Compound & Symmetry & Functional & Average DOS within approximately ±0.4 eV of the Fermi level [states/eV per atom] \\
\hline
HfPd6Al & Amm2 & PBEsol & 0.506 \\
Sn$_{3}$MoSe$_{2}$Te$_{6}$ & P3m1, No. 156 & LDA & 0.532 \\